Relaxed structures from a DFT study of P on B's site at the B core of the 30° Shockley partial in BAs (F-43m)

They can include metastable forms and reference structures, such as a clean host or a free molecule. Learned potentials proposed many of the starting structures, and made any amorphous part.

The defect in the dipole's cell (As288B287P, charge +2), relaxed in r2SCAN:
576
Lattice="18.0959 -16.6167 0.8433 17.1672 16.6167 -0.6945 0 0 13.5337" pbc="T T T"
As 10.554 7.945 -0.265
B 12.53 8.628 -0.167
B 24.254 8.64 -0.21
B 14.577 3.105 -0.057
As 14.526 5.176 -0.113
As 20.392 5.18 -0.092
B 16.481 5.865 -0.091
B 22.33 5.879 -0.135
As 16.464 7.936 -0.104
As 22.314 7.941 -0.146
B 18.418 8.624 -0.1
As 12.55 10.709 -0.143
As 18.425 10.695 -0.076
B 14.526 11.393 -0.084
B 20.377 11.383 -0.096
As 18.503 2.414 -0.02
B 20.437 3.113 -0.044
As 14.579 13.468 -0.013
As 20.403 13.454 -0.041
B 16.552 14.167 0.008
As 16.659 -0.353 0.087
B 12.799 0.332 0.077
B 18.588 0.343 0.067
B 22.647 -2.414 0.232
As 10.905 -0.387 0.152
B 10.94 -2.471 0.256
As 24.708 -5.862 0.383
B 9.051 -5.301 0.402
As 9.053 -3.281 0.397
As 26.689 -3.032 0.44
As 7.089 -5.934 0.499
B 26.682 -5.143 0.475
B 5.176 -2.474 0.608
As 5.228 -0.372 0.742
B 28.71 -2.381 0.776
B 3.345 0.352 0.828
As 34.785 -0.356 0.974
B 32.874 0.359 1.029
As 3.549 2.435 1.008
B 5.554 3.11 1.083
As 28.855 -0.301 1.162
As 5.596 5.189 1.157
B 29.115 3.194 1.302
As 29.142 5.242 1.327
B 7.581 5.852 1.321
B 9.567 8.655 1.391
As 9.648 2.364 1.499
As 27.184 2.529 1.504
As 11.564 5.168 1.496
As 23.312 5.202 1.545
B 25.241 5.924 1.456
As 13.518 7.94 1.541
As 25.236 7.97 1.453
As 21.423 2.425 1.65
B 11.608 3.09 1.564
B 23.345 3.137 1.596
As 17.466 5.175 1.61
B 13.529 5.863 1.559
B 19.412 5.866 1.6
As 19.393 7.933 1.588
B 15.482 8.627 1.583
B 21.339 8.623 1.558
As 15.497 10.702 1.609
As 21.34 10.684 1.576
B 17.459 11.392 1.626
As 8.095 -0.564 1.746
B 21.518 0.355 1.74
As 15.572 2.412 1.661
B 17.515 3.105 1.66
As 17.502 13.465 1.688
B 19.459 14.162 1.678
B 17.758 -13.47 1.845
As 13.746 -0.361 1.803
As 19.589 -0.35 1.763
As 25.394 -0.298 1.772
B 9.905 0.312 1.809
B 15.675 0.342 1.77
As 15.802 -14.168 1.858
As 17.802 -11.399 1.908
B 19.764 -10.712 1.924
B 15.868 -7.942 1.946
As 15.85 -5.875 1.934
B 17.797 -5.184 1.923
As 17.748 -3.115 1.874
B 13.838 -2.432 1.886
B 19.692 -2.421 1.873
B 13.918 -10.693 1.959
As 13.922 -8.631 1.977
As 19.78 -8.637 1.95
B 21.745 -7.952 1.993
As 21.735 -5.874 1.975
B 11.946 -5.209 1.991
B 23.698 -5.177 2.038
As 11.913 -3.142 1.95
As 23.661 -3.098 1.971
B 25.613 -2.363 2.029
As 25.695 -8.665 2.141
B 10.022 -7.976 2.08
As 10.015 -5.927 2.086
B 8.069 -2.57 2.079
As 27.679 -5.861 2.212
B 6.117 -5.253 2.214
B 27.163 0.574 2.175
As 6.129 -3.201 2.251
B 29.665 -5.199 2.377
B 6.348 0.316 2.41
As 29.71 -3.119 2.453
B 31.713 -2.441 2.526
As 2.389 -0.361 2.503
B 0.473 0.352 2.552
As 31.91 -0.355 2.697
B 30.034 0.354 2.777
As 6.556 2.384 2.768
As 30.087 2.457 2.929
B 28.167 5.929 3.038
B 8.578 3.027 3.094
B 26.201 3.295 3.147
As 8.579 5.136 3.058
As 26.205 5.298 3.136
As 10.554 7.948 3.118
B 10.554 5.85 3.151
B 22.335 5.879 3.248
As 22.317 7.941 3.237
B 12.528 8.633 3.217
B 24.261 8.632 3.174
As 12.546 10.718 3.239
As 12.618 2.4 3.305
As 24.32 2.462 3.283
B 14.571 3.101 3.329
B 20.441 3.112 3.338
As 14.523 5.174 3.271
As 20.396 5.18 3.291
B 16.479 5.864 3.292
As 16.464 7.936 3.279
B 18.419 8.625 3.283
As 18.428 10.697 3.306
B 14.521 11.397 3.303
B 20.382 11.386 3.287
As 20.418 13.458 3.339
B 18.607 0.344 3.447
B 24.351 0.373 3.398
As 18.508 2.415 3.363
As 14.569 13.472 3.373
B 16.542 14.168 3.397
As 18.708 -14.175 3.525
B 20.683 -13.476 3.55
As 16.676 -0.352 3.467
As 22.469 -0.338 3.462
B 12.74 0.332 3.481
B 14.853 -13.459 3.575
As 14.884 -11.391 3.629
As 20.736 -11.404 3.617
B 16.834 -10.704 3.609
As 16.844 -8.634 3.633
B 18.798 -7.946 3.637
As 18.783 -5.875 3.624
B 14.869 -5.189 3.626
B 20.737 -5.186 3.646
As 14.826 -3.121 3.58
As 20.689 -3.115 3.59
B 10.926 -2.459 3.644
B 16.76 -2.423 3.553
B 22.635 -2.408 3.613
As 10.809 -0.394 3.556
B 22.712 -10.725 3.68
As 11.004 -8.645 3.746
As 22.733 -8.642 3.701
B 12.945 -7.947 3.681
As 12.931 -5.887 3.671
B 24.707 -7.955 3.797
As 24.712 -5.859 3.763
B 9.026 -5.236 3.791
As 9.014 -3.17 3.79
As 26.702 -3.036 3.802
As 7.087 -5.929 3.883
B 26.687 -5.142 3.853
B 5.206 -2.478 3.989
B 27.229 0.568 4.002
B 28.735 -2.394 4.135
As 5.344 -0.392 4.099
B 3.418 0.343 4.182
As 34.756 -0.356 4.38
As 28.987 -0.32 4.411
B 32.835 0.355 4.427
As 3.563 2.429 4.382
B 5.56 3.104 4.455
As 5.6 5.186 4.535
B 29.134 3.201 4.644
As 27.215 2.519 4.716
As 29.147 5.245 4.695
B 7.584 5.851 4.702
B 9.566 8.657 4.776
As 9.622 2.354 4.889
B 11.595 3.08 4.95
As 11.558 5.162 4.88
As 23.312 5.202 4.933
B 13.526 5.859 4.942
B 25.242 5.923 4.854
As 13.517 7.937 4.922
As 25.236 7.969 4.854
B 21.338 8.621 4.941
As 25.521 -0.282 5.01
As 15.575 2.412 5.042
As 21.421 2.424 5.037
B 17.517 3.106 5.041
B 23.343 3.137 4.972
As 17.467 5.175 4.992
B 19.412 5.866 4.982
As 19.392 7.933 4.971
B 15.482 8.625 4.966
As 15.498 10.7 4.989
As 21.337 10.682 4.962
B 17.461 11.39 5.007
B 15.685 0.342 5.14
B 21.501 0.353 5.133
As 17.507 13.464 5.066
B 19.465 14.161 5.056
As 15.792 -14.17 5.244
B 17.752 -13.47 5.234
As 13.763 -0.361 5.167
As 19.58 -0.35 5.163
B 9.797 0.3 5.247
As 17.799 -11.399 5.292
B 13.92 -10.69 5.337
B 19.762 -10.709 5.309
As 19.78 -8.635 5.334
B 15.868 -7.941 5.33
As 15.85 -5.875 5.319
B 17.796 -5.184 5.307
As 11.917 -3.143 5.326
As 17.747 -3.115 5.259
As 23.676 -3.085 5.343
B 13.841 -2.432 5.264
B 19.689 -2.421 5.257
As 13.923 -8.63 5.359
B 21.746 -7.948 5.376
As 10.017 -5.93 5.449
As 21.739 -5.869 5.357
B 11.947 -5.21 5.369
B 23.705 -5.169 5.417
B 25.64 -2.346 5.384
As 25.696 -8.665 5.523
B 10.022 -7.978 5.451
B 8.043 -2.563 5.547
As 27.676 -5.858 5.594
B 6.111 -5.258 5.602
As 6.115 -3.21 5.651
B 29.658 -5.194 5.765
As 29.699 -3.109 5.839
B 31.695 -2.436 5.916
As 8.035 -0.559 5.913
As 2.42 -0.361 5.862
B 6.234 0.334 5.852
B 0.504 0.352 5.912
As 31.82 -0.344 6.104
B 29.876 0.392 6.177
As 6.53 2.396 6.162
As 30.043 2.471 6.307
As 8.574 5.137 6.443
B 28.174 5.916 6.415
B 8.568 3.032 6.482
B 26.254 3.132 6.493
As 26.238 5.214 6.504
B 10.552 5.849 6.535
As 10.554 7.946 6.5
As 24.337 2.448 6.648
B 22.33 5.879 6.629
As 22.314 7.94 6.621
B 12.529 8.629 6.598
B 24.254 8.641 6.555
As 12.55 10.711 6.616
B 24.487 0.39 6.716
As 12.628 2.402 6.684
As 18.503 2.414 6.747
B 14.576 3.105 6.71
B 20.437 3.113 6.719
As 14.526 5.176 6.653
As 20.392 5.181 6.674
B 16.481 5.865 6.676
As 16.463 7.936 6.663
B 18.418 8.625 6.667
As 18.425 10.695 6.69
B 14.525 11.394 6.681
B 20.376 11.383 6.672
As 14.579 13.468 6.746
As 20.403 13.454 6.726
As 22.541 -0.339 6.812
B 12.799 0.332 6.844
B 18.586 0.343 6.832
B 16.552 14.167 6.773
As 18.718 -14.175 6.903
B 20.691 -13.478 6.927
B 16.755 -2.423 6.937
As 10.905 -0.387 6.919
As 16.658 -0.353 6.854
B 14.834 -13.465 6.959
As 14.877 -11.394 7.011
As 20.739 -11.405 6.997
B 16.831 -10.706 6.993
As 16.843 -8.635 7.016
B 18.798 -7.946 7.021
As 18.785 -5.874 7.007
B 14.865 -5.189 7.01
B 20.741 -5.184 7.028
As 14.82 -3.12 6.964
As 20.695 -3.11 6.969
B 10.939 -2.471 7.023
B 22.649 -2.408 6.987
B 22.715 -10.728 7.06
As 10.999 -8.645 7.128
As 22.734 -8.643 7.082
B 12.942 -7.95 7.063
As 12.925 -5.887 7.055
As 24.709 -5.858 7.145
B 24.707 -7.956 7.18
B 9.051 -5.301 7.168
B 26.683 -5.14 7.238
As 9.053 -3.281 7.164
As 26.687 -3.027 7.183
As 7.089 -5.933 7.266
B 5.176 -2.474 7.375
B 28.707 -2.393 7.535
As 5.228 -0.372 7.508
B 3.345 0.352 7.594
As 34.786 -0.356 7.734
B 32.873 0.358 7.772
As 3.549 2.435 7.774
B 5.554 3.11 7.85
As 28.888 -0.314 7.894
As 5.596 5.189 7.924
B 29.126 3.192 8.051
As 29.144 5.244 8.085
B 7.582 5.851 8.087
As 27.186 2.558 8.225
B 25.244 5.92 8.203
As 25.237 7.969 8.217
B 9.566 8.654 8.158
As 9.648 2.364 8.266
B 11.607 3.09 8.331
B 23.35 3.133 8.343
As 11.564 5.168 8.262
As 23.315 5.2 8.307
B 13.529 5.863 8.325
As 13.517 7.94 8.307
B 21.339 8.622 8.324
As 21.34 10.684 8.343
As 15.572 2.412 8.428
As 21.425 2.424 8.411
B 17.515 3.105 8.426
As 17.466 5.175 8.377
B 19.412 5.866 8.366
As 19.393 7.933 8.355
B 15.482 8.627 8.35
As 15.496 10.702 8.375
B 17.458 11.392 8.393
B 19.458 14.162 8.445
As 8.095 -0.564 8.513
As 19.589 -0.35 8.525
As 25.363 -0.313 8.483
B 15.675 0.342 8.537
B 21.519 0.354 8.485
As 17.501 13.466 8.454
As 15.801 -14.169 8.617
B 17.758 -13.47 8.611
As 17.748 -3.115 8.639
B 19.692 -2.421 8.635
As 13.746 -0.361 8.57
B 9.905 0.312 8.576
As 17.802 -11.399 8.672
B 13.92 -10.694 8.723
B 19.765 -10.712 8.691
As 13.921 -8.631 8.742
As 19.78 -8.637 8.716
B 15.868 -7.943 8.712
As 15.85 -5.876 8.7
As 21.735 -5.874 8.74
B 17.797 -5.185 8.689
As 11.913 -3.143 8.717
As 23.658 -3.101 8.73
B 13.838 -2.432 8.653
B 27.169 0.565 8.735
B 10.022 -7.977 8.844
B 21.745 -7.952 8.759
B 11.946 -5.209 8.757
B 23.7 -5.179 8.802
B 8.069 -2.57 8.846
B 25.615 -2.368 8.781
As 25.695 -8.666 8.906
As 10.015 -5.928 8.852
As 27.679 -5.863 8.973
B 6.116 -5.253 8.981
As 6.129 -3.201 9.018
B 29.668 -5.211 9.141
As 29.718 -3.135 9.205
B 6.348 0.316 9.178
B 31.718 -2.446 9.29
As 2.389 -0.361 9.269
B 0.472 0.352 9.315
As 31.936 -0.357 9.448
B 30.059 0.362 9.511
As 6.556 2.384 9.535
As 30.092 2.466 9.686
As 8.579 5.135 9.825
B 28.172 5.928 9.8
B 8.578 3.026 9.861
B 26.193 3.299 9.884
As 26.203 5.313 9.892
B 10.554 5.849 9.918
As 10.554 7.946 9.885
B 24.262 8.63 9.938
As 24.31 2.469 10.047
As 14.523 5.174 10.037
B 22.337 5.877 10.012
As 16.463 7.936 10.046
As 22.317 7.94 10.003
B 12.529 8.63 9.984
As 12.548 10.714 10.007
B 24.337 0.376 10.13
As 12.618 2.4 10.072
As 18.509 2.414 10.129
B 14.571 3.102 10.096
B 20.444 3.111 10.102
As 20.397 5.179 10.057
B 16.479 5.864 10.059
B 18.418 8.625 10.05
As 18.428 10.697 10.073
B 14.522 11.395 10.07
B 20.382 11.386 10.053
As 14.571 13.471 10.141
As 20.418 13.458 10.106
As 16.676 -0.352 10.233
As 22.449 -0.342 10.216
B 12.74 0.332 10.248
B 18.608 0.344 10.211
B 16.544 14.167 10.164
As 18.708 -14.175 10.291
B 14.861 -13.458 10.341
B 20.683 -13.477 10.316
As 14.826 -3.121 10.346
B 16.761 -2.423 10.319
As 10.809 -0.394 10.323
As 14.887 -11.389 10.394
As 20.736 -11.404 10.383
B 16.837 -10.704 10.376
B 22.712 -10.725 10.446
As 16.844 -8.633 10.399
B 12.947 -7.947 10.447
B 18.799 -7.947 10.404
As 12.931 -5.886 10.438
As 18.782 -5.876 10.391
B 14.87 -5.189 10.392
B 20.737 -5.188 10.412
As 20.685 -3.117 10.354
B 10.926 -2.459 10.41
B 22.633 -2.412 10.374
As 11.005 -8.642 10.511
As 22.733 -8.642 10.467
As 24.711 -5.861 10.528
B 24.708 -7.958 10.564
As 7.087 -5.93 10.65
B 9.027 -5.237 10.558
B 26.691 -5.151 10.621
As 9.014 -3.17 10.557
As 26.7 -3.04 10.567
B 5.206 -2.478 10.756
P 27.221 0.535 10.752
B 28.752 -2.449 10.903
As 5.343 -0.391 10.867
B 3.416 0.343 10.949
As 34.759 -0.355 11.146
As 3.562 2.428 11.149
As 29.184 -0.405 11.201
B 32.838 0.357 11.197
B 5.56 3.104 11.222
As 5.6 5.185 11.302
B 29.168 3.211 11.418
As 27.208 2.693 11.529
As 29.156 5.265 11.466
B 7.584 5.85 11.469
B 9.566 8.654 11.543
As 11.558 5.162 11.647
B 25.242 5.921 11.622
As 25.236 7.97 11.62
As 9.622 2.354 11.656
B 11.595 3.08 11.717
B 23.342 3.136 11.746
As 23.311 5.203 11.701
B 13.526 5.859 11.709
B 19.413 5.866 11.748
As 13.517 7.937 11.691
As 19.393 7.932 11.737
B 15.482 8.625 11.733
B 21.338 8.62 11.707
As 21.337 10.681 11.728
As 25.337 -0.364 11.833
As 15.576 2.412 11.808
As 21.419 2.424 11.805
B 17.518 3.105 11.808
As 17.467 5.175 11.759
As 15.498 10.699 11.758
B 17.461 11.391 11.775
As 17.507 13.464 11.834
B 19.465 14.162 11.823
As 13.763 -0.361 11.934
As 19.579 -0.35 11.93
B 15.686 0.342 11.906
B 21.504 0.353 11.903
As 15.795 -14.169 12.013
B 17.754 -13.47 12.001
As 17.747 -3.115 12.025
B 13.841 -2.432 12.031
B 19.69 -2.421 12.024
B 9.797 0.3 12.014
As 17.8 -11.399 12.059
B 13.932 -10.687 12.105
B 19.763 -10.71 12.076
As 13.925 -8.626 12.127
As 19.779 -8.636 12.1
B 21.746 -7.951 12.143
B 15.871 -7.941 12.097
As 15.85 -5.874 12.086
As 21.735 -5.873 12.124
B 11.948 -5.21 12.135
B 17.797 -5.184 12.074
As 11.917 -3.143 12.093
As 23.655 -3.103 12.115
B 10.023 -7.979 12.218
As 10.017 -5.93 12.216
B 23.704 -5.184 12.186
B 25.641 -2.399 12.174
As 25.695 -8.667 12.29
B 8.043 -2.563 12.314
As 27.676 -5.862 12.366
B 6.111 -5.259 12.369
As 6.115 -3.21 12.417
B 29.662 -5.209 12.536
As 29.706 -3.131 12.63
As 2.419 -0.361 12.629
B 6.234 0.334 12.619
B 31.7 -2.44 12.688
As 8.035 -0.559 12.679
B 0.502 0.352 12.682
As 31.84 -0.345 12.888
As 6.53 2.396 12.93
B 29.895 0.4 13.008
As 30.048 2.478 13.098
B 8.568 3.031 13.249
As 8.574 5.137 13.211
B 28.176 5.92 13.19
B 26.237 3.145 13.333
As 26.235 5.232 13.285
B 10.552 5.849 13.303
As 24.324 2.454 13.433
As 12.628 2.402 13.451
As 22.525 -0.345 13.595
B 24.471 0.399 13.566
As 18.718 -14.175 13.671
B 14.84 -13.463 13.73
B 20.691 -13.479 13.694
As 14.82 -3.12 13.731
As 20.691 -3.112 13.739
B 16.756 -2.423 13.704
As 14.88 -11.392 13.783
As 20.739 -11.406 13.764
B 16.833 -10.705 13.761
B 22.715 -10.729 13.828
As 16.844 -8.634 13.784
B 12.944 -7.949 13.832
B 18.799 -7.946 13.788
As 12.926 -5.886 13.822
As 18.784 -5.874 13.775
B 14.866 -5.189 13.777
B 20.741 -5.186 13.796
As 10.999 -8.641 13.897
As 22.734 -8.644 13.851
B 24.707 -7.958 13.948
